Computed values

Crystal  Symmetry  System  Theory  Result
Sc2AlN3  Immm  -  DFT-PBEsol  lattice constant a 3.061 Å; lattice constant b 4.419 Å; lattice constant c 9.157 Å; density 4.261 g/cm³; mean distance to the nearest neighbour 2.126 Å; shortest distance between two atoms 2.092 Å
hexagonal diamond Sn  P63/mmc  Sb substituting for Sn, 1 in 36  DFT-PBEsol  lattice constant a 4.620 Å; lattice constant c 7.582 Å; mean distance from the doped site to its 4 nearest neighbours 2.886 Å; change in volume per atom 0.421 %
VPtNi  Imm2, orthorhombic  -  DFT-PBE  lattice constant a 2.688 Å; lattice constant b 3.658 Å; lattice constant c 8.021 Å; density 12.83 g/cm³; mean distance to the nearest neighbour 2.606 Å; shortest distance between two atoms 2.595 Å
Si3CGe2  P3m1, trigonal  under +2.25% of biaxial strain in the (0001) plane (on the ordered crystal's own axes)  DFT-PBEsol  lattice constant a 3.724 Å; lattice constant c 9.034 Å
TiSi2O6  C222  Nb substituting for Ti, 1 in 4  DFT-PBEsol  lattice constant a 5.076 Å; lattice constant b 9.545 Å; lattice constant c 5.901 Å; mean distance from the doped site to its 4 nearest neighbours 1.898 Å; change in volume per atom 1.237 %
HfZrCN  P3m1, trigonal  hafnium-site sodium, 1 in 9  DFT-r2SCAN  lattice constant a 3.212 Å; lattice constant c 5.535 Å; mean distance from the doped site to its 6 nearest neighbours 2.427 Å; change in volume per atom 0.551 %
NbCo2Ni  P4/mmm, tetragonal  -  DFT-PBEsol  lattice constant a 3.641 Å; lattice constant c 3.511 Å
InGa5N6  P3m1, trigonal  -  DFT-PBE  lattice constant a 3.276 Å; lattice constant c 16.09 Å
In2GaAl3N6  P3m1, trigonal  nitrogen-site selenium (site 6 of 6), 1 in 18  DFT-r2SCAN  lattice constant a 3.304 Å; lattice constant c 16.32 Å; mean distance from the doped site to its 4 nearest neighbours 2.477 Å; change in volume per atom 5.158 %
SnSi5Ge6  Pm  -  DFT-PBE  lattice constant a 6.988 Å; lattice constant b 4.039 Å; lattice constant c 9.884 Å
SiGe  P63mc  -  DFT-r2SCAN  lattice constant a 3.915 Å; lattice constant c 12.86 Å
TaNb3N4  Cm, monoclinic  nitrogen-site carbon (next to 6 Nb), 1 in 12  DFT-r2SCAN  lattice constant a 7.700 Å; lattice constant b 2.957 Å; lattice constant c 7.703 Å; mean distance from the doped site to its 6 nearest neighbours 2.229 Å; change in volume per atom 0.385 %